Calculated properties

bare Rh(111) slab, Cl atom (in Cl2OW; bonded to W, and to Rh of the surface) of reacted WOCl4 (split into Cl2OW (on Rh) and 2 × Cl (on Rh)), coverage 1.01 per nm² by r2SCAN ΔSCF on r2SCAN+rVV10 geometries (remark: not checked against measurements; other products may be lower) => Cl 2p3/2 BE shift (after adding the work function of the surface without adsorbates, reference: Cl attached to W in WOCl4 vapor) -2.05 eV, Cl 2p3/2 BE shift, initial-state part (adsorbate-free surface WF added, reference: Cl bonded to W in gas-phase WOCl4) 0.62 eV, electronic relaxation part of the work-function-corrected chlorine 2p3/2 XPS shift vs. Cl attached to W in WOCl4 vapour (Φ of the adsorbate-free surface added) -2.67 eV
O vacancy in the near-interface region of amorphous SiO2 on a single MoS2 layer, 4.1 Å into the amorphous SiO2 from interface 1, at a site bonded to 2 Si, Fermi level at the VBM of monolayer MoS2, against O2 molecules by HISS (remark: one site in one model; not checked against measurements) => formation energy (q = +1) 7.27 eV, formation energy (q = 0) 5.52 eV
gaseous SbCl2(NEt2), name: dichloro(diethylamido)antimony by ωB97M-V without VV10//ωB97X-D3(BJ) (remark: not checked against measurements) => mean static electronic polarisability 18.9 Å³
c-BN, vanadium-on-B substitution, charge +1, spin 1/2, about D2d symmetry, nucleus: B with 4 N at 1.56 to 1.57 Å, 3.62 Å from the atom with the most spin, mean of 4 alike by r2SCAN on HSE06 geometries => e²qQ/h for ¹¹B -0.12 MHz, site spin magnetisation (Voronoi-cell integration) 0.000 electrons
rutile GeO2 (P42/mnm), interstitial Al, charge +3, no free-carrier scattering, 1e20 defects/cm³, 300 K, relaxation-time approximation by HSE06 (partly with r2SCAN force constants) + T-matrix and Boltzmann transport (remark: the same calculation in r2SCAN missed its lab check on dopants that give free carriers; the defect's scattering is probably a little low) => frequency at which the cumulative κ_L reaches 50% of its total 3.3 THz, phonon mean free path at 50% cumulative thermal conductivity 55 nm
Nb1 Si2 (P6_222, No. 180), Cd diffusion via vacancies, on Si's site, paired with a vacancy of Si, rich limits set by the pure elements or spontaneous vacancies, ignoring other compounds by DFT-r2SCAN (remark: this method missed its lab check; diffusion in real samples may be far faster) => Nb-rich activation energy for diffusion via equilibrium vacancies 2.35 eV, Si-rich activation energy for diffusion via equilibrium vacancies 3.15 eV
single Ni atom adsorbed on V(110) by transition-state theory on PBEsol (remark: the same calculation in r2SCAN+rVV10 missed its lab check on barriers) => per-path rate constant for hopping in the lowest-barrier direction at 25 °C 5.2e+06 s⁻¹, per-path rate constant for hopping in the lowest-barrier direction at 100 °C 6.9e+07 s⁻¹, per-path rate constant for hopping in the lowest-barrier direction at 250 °C 1.3e+09 s⁻¹, per-path rate constant for hopping in the lowest-barrier direction at 400 °C 6.9e+09 s⁻¹
uncovered (0001) surface of beta-phase Si3N4, etch step SF6(g) → F (on 1 Si) + SF5 (on 1 N and 1 Si) (SF6 breaking its S-F bond), 1.50 nm² cell by RPBE//r2SCAN+rVV10 (remark: not checked against measurements; the surface is metastable, as it has a lower form) => energy of adsorption before reaction (negative = favourable) 0.14 eV, product energy minus the sum of the isolated reactant energies -2.80 eV
bare Pnma-NiSi(010) (shortest cell edge along b), C atom (bonded to H and 2 C, and to Si of the surface; one of 2 alike) of intact adsorbed CoCp(CO)2, coverage 0.89 per nm² by PBEsol ΔSCF on r2SCAN+rVV10 geometries (remark: not checked against measurements; the thin slab distorts; the surface is metastable, as it has a lower form; partly dissociated, with a bond stretched by over 18%) => core-level C 1s binding-energy shift (relative to C bonded to H, 2 C and Co in gaseous CoCp(CO)2, after adding the adsorbate-free surface's work function) -2.30 eV
amorphous GaZnO_x (Ga/Zn = 1/1), O atom (bonded to 1 Ga and 2 Zn at 1.82 to 2.04 Å), defect-free, quenched sample 7 by LAK on r2SCAN geometries (remark: such values missed their lab check; a learned potential made the glass) => C_Q(¹⁷O) 4.92 MHz
Al(hfac)I2 adsorbed on Al/Cu-terminated η2-CuAl(001) (axes b < c < a), hfac: hexafluoroacetylacetonate by r2SCAN+rVV10//rev-vdW-DF2 (remark: the same calculation in rev-vdW-DF2 missed its lab check) => E_ads (negative if bound) -3.18 eV, formation energy, reference states Al(s), HI(g), H2O(g), CH4(g), HF(g) and H2(g) 3.49 eV
sphalerite-structure GaN:(Zn,Sn) with 25 at.% Zn and 25 at.% Sn relative to all cations, stress-free, one quasi-random Ga24Zn12Sn12N48 cell by DFT (LDA) (remark: not checked against measurements) => total energy difference with respect to the wurtzite phase -1.7 meV per formula unit
ordered AlSb0.75As0.25 (P-43m, No. 215), Mn-on-Al substitution (Mn_Al), an ordered alloy, with the pure elements as reservoirs by DFT-HSE06 (remark: not converged with the cell's size; a hybrid suits this metal reservoir poorly; not checked against measurements) => energy of formation for net charge 0 with the electron chemical potential at the VBM 0.65 eV
subsurface H interstitial in Si-terminated RhSi(011) with the MnP structure, axes b < a < c, the most weakly bound atom of an adsorbed layer of 10.1 H atoms/nm² (8 per cell), with the others left on the surface, most stable site 2.15 to 4.3 Å deep by rev-vdW-DF2 (remark: this method missed its lab check on pure metals) => energy relative to the adsorbed state H* 1.13 eV
bare hexagonal La2O3(0001), band of the antisymmetric C-H stretch of CH3 bonded to N (the higher in wavenumber of 2 such; one mode per cell) at the reacting site after the step SiMe3(NMe2) → SiMe3* + NMe2*, 1.2 nm² cell by r2SCAN+rVV10 (remark: not checked against measurements; the product may have lower forms) => integrated IR absorption intensity per cell, polarised along the surface normal 9.8 km/mol
bare (0001) surface of α-Al2O3, intact adsorbed TiI4, coverage 0.73 per nm² by r2SCAN on r2SCAN+rVV10 geometries (remark: partly dissociated, with a bond stretched by over 18%; at best metastable, as a reacted form is lower) => adsorption-induced vacuum level shift ΔE_vac (relative to the surface without adsorbate) 0.49 eV
the reaction N2H4* → 2 NH2* on Ir(111) precovered with 1.9 (Cp) per nm², 1.61 nm² cell by rev-vdW-DF2 (remark: this method missed its lab check on clean surfaces' barriers; the layer has a lower arrangement that the search missed; any barrier to entering the layer is left out) => transition-state energy relative to the gas-phase reactant -1.02 eV
N1 V2 (P-31m, No. 162), fluorine trapped by the vanadium vacancy, F next to 3 V and 1 N, including the vacancy's formation, F taken from HF with release of H2, removed V referred to the pure element by PBEsol on rescaled r2SCAN geometries (remark: not checked against measurements) => energy of solution ΔE_sol (ZPE not included) 3.57 eV, ZPE-corrected solution energy (ZPE from r2SCAN) 3.51 eV
a-In–Ga–Zn–O with cation ratio In:Ga:Zn = 2:3:1, In atom (with a share of the trapped electrons; neighbours O at 2.12, 2.14, 2.16 and 2.42 Å; nearest metal Ga at 2.80 Å; 2.63 Å from the defect) at interstitial H (charge -1; as a hydroxyl; nearest metals Zn at 2.4 Å, Zn at 2.5 Å, In at 2.6 Å, Ga at 2.9 Å and Ga at 3.3 Å) by r2SCAN ΔSCF (remark: not checked against measurements; a learned potential made the glass; metals trap two of the electrons, and in HSE06 such forms are almost never as stable as charge +1; includes a lasting rearrangement of the glass; without the cell's charged background, about 0.2 eV higher per unit of positive charge) => In 3d chemical shift in binding energy, referenced to the average of all In sites in the defect-free film -0.20 eV
Y- and Mo-codoped o-HfO2 (Pca2₁), Y at 12.5% and Mo at 6.25% of the cation sublattice, stress-free, one quasi-random Hf26Y4Mo2O64 cell, uniform polarization reversal through the tetragonal structure by r2SCAN+rVV10 (remark: not checked against measurements) => reaction energy of polarization switching, E_final − E_initial, without dopant rearrangement 1.2 meV per formula unit, half of the polarisation reversal 2P_s along the c-axis 48.9 μC cm⁻²
amorphous InGaO_x (In/Ga = 1/1), O atom (neighbours Ga at 1.84 Å (which has 4 O), Ga at 1.84 Å (4 O), In at 2.16 Å (6 O); 3.86 Å from the defect) at an O vacancy (charge 0; the missing O was bonded to 1 In and 2 Ga; nearest metals Ga at 1.4 Å, In at 1.9 Å, Ga at 2.2 Å, In at 3.6 Å and Ga at 3.7 Å) by r2SCAN with a full core hole (remark: such values missed their lab check; a learned potential made the glass) => E_onset(with defect) − E_onset(without defect) for the same atom's O K-edge absorption 0.45 eV, O K-edge XAS spectral centroid relative to that of the same atom in the absence of the defect 0.14 eV
bare Si0.5Ge0.5(100), with buckled dimers (p(2×2)), C atom (bonded to 2 O, and to Ge of the surface) of intact adsorbed CO2, coverage 0.82 per nm² by PBEsol ΔSCF on r2SCAN+rVV10 geometries (remark: not checked against measurements; one random arrangement of the alloy; less sure, as electrons probably drifted into a level that the hole pulls down) => XPS chemical shift of C 1s vs. C bonded to 2 O in CO2(g) -5.43 eV
CuBr(110), reaction Cu* + Br* + TMEDA(g) → Cu vacancy + CuBr(TMEDA)(g) (TMEDA = tetramethylethylenediamine) at a top Cu atom (originally bonded to 3 Br), 1.78 nm² cell by HSE06-D3(BJ)//r2SCAN+rVV10 (remark: not checked against measurements; the whole slab distorted, so it may not be the real surface) => energy of the overall reaction per atom removed 1.09 eV
As1 In1 (F-43m, No. 216), in shear on (110) along [1-10], other stresses relaxed by DFT-r2SCAN => strain normal to the shear plane at 1.4% shear strain 0.0 %, strain normal to the shear plane at 3.5% shear strain -0.1 %, strain normal to the shear plane at 7% shear strain -0.3 %, strain normal to the shear plane at 10.5% shear strain -0.6 %, strain normal to the shear plane at 14% shear strain -1.2 %, strain normal to the shear plane at 17.5% shear strain -1.8 %
fourth transition state in the aqueous cleavage of the B-N bond of B(NH2)2-NHB(NH2)2 (a cluster model of boron nitride) by water, 3 further explicit waters, in pure water, associative path; at this point: B-N breaks by B3LYP-D4/C-PCM => B–N distance to the leaving group 2.084 Å, absolute value of the imaginary frequency 249 1/cm
rutile TiO2, Ru-on-Ti substitution (Ru_Ti), net spin 3 μB at charge +1 and 2 μB at charge 0, in a metastable form at charge +1 by DFT-r2SCAN (remark: depends on the cell's size; the host also self-traps holes; such energies were too low in their lab check) => vertical emission energy for radiative hole capture at charge state 0 0.39 eV, vertical optical ionization energy, hole to the valence band, initial charge state +1 1.87 eV
an extra Rh atom in amorphous AlN, charge 0, mean over cells' lowest sites by HSE06 on r2SCAN geometries (remark: not checked against measurements; a learned potential made the glass) => E_sol vs. isolated Rh atom -3.14 eV
(110)-oriented ZnF2 surface, ligand transfer F* + BBr3 → Br* + BFBr2, which hands Br to a top Zn atom (originally bonded to 5 F), 1.65 nm² cell by RPBE//r2SCAN+rVV10 (remark: r2SCAN+rVV10 missed its lab check on barriers; a higher saddle may lie on the way; a lower path may exist) => activation energy from the adsorbed state 0.29 eV, E_TS relative to the separated reactants 0.11 eV, reverse activation barrier relative to the adsorbed products 0.26 eV
gaseous PtOCl2, name: dichlorooxoplatinum by G0W0@ωB97X-D3(BJ)//ωB97X-D3(BJ) (remark: not checked against measurements; a ground state's spin is unsure) => electron binding energy of occupied level 7, numbered downward from the highest with degenerate levels taken together 12.2 eV, electron binding energy of occupied level 8, numbered downward from the highest with degenerate levels taken together 12.2 eV, electron binding energy of occupied level 9, numbered downward from the highest with degenerate levels taken together 12.3 eV, electron binding energy of occupied level 10, numbered downward from the highest with degenerate levels taken together 12.6 eV, electron binding energy of occupied level 11, numbered downward from the highest with degenerate levels taken together 12.8 eV, electron binding energy of occupied level 12, numbered downward from the highest with degenerate levels taken together 12.9 eV
second transition state in the aqueous cleavage of the In-O bond of In(OH)2(H2O)-OIn(OH)2(H2O) (a cluster model of In2O3) by two HF, 3 further explicit waters, etchant at 1 mol/L, its parts already together, a path on which the metal first binds the new group; at this point: In-F forms by ωB97M-V/SMD//B3LYP-D4 => In-O WBO (bond to leaving group) 0.43, central In atomic charge (IAO) 1.61 e, IAO-derived partial atomic charge on the O being displaced -0.89 e, Wiberg bond order (WBO) of the forming indium–fluorine bond 0.07
reaction Ru(dmbd)(CO)3* + O* → Ru(CH3C(CH)C(CH2)CH3)(CO)3* + OH* on Ru(10-15), dmbd: 2,3-dimethylbutadiene by optB88-vdW//rev-vdW-DF2 (remark: this method puts whole depositions too far uphill) => reaction energy for separately adsorbed reactants and products -0.26 eV
diffusion of the pair of substitutional Cu and a vacancy on Ni sites along the Σ5 (210)[001] symmetric tilt grain boundary in CsCl-type NiAl by RPBE (remark: not checked against measurements; a lower path may exist) => energy barrier to migration along [001] 1.67 eV, energy barrier to migration along [1-20] 1.96 eV, lowest activation energy for migration along the boundary minus that in the bulk -0.74 eV, migration barrier in the easiest direction minus the bulk's, plus the segregation energy -1.07 eV